Simulation summary

We ran r²SCAN on LaIrAs2 (space group Cmcm) and found that its quadrupole coupling size (Ir) is 225 MHz and its highest NQR line (Ir) is 121 MHz.

When orthorhombic ScAu₂Si (space group Cmcm, No. 63) is calculated with r²SCAN, the quadrupole coupling size (Au) is 112 MHz and the highest NQR line (Au) is 61.5 MHz.